## intermetallic Hf3Ni8Cu (R3m, no. 160)
r²SCAN results
resistivity times mean free path along worst axis: 23.9 ×10⁻¹⁶ Ω m²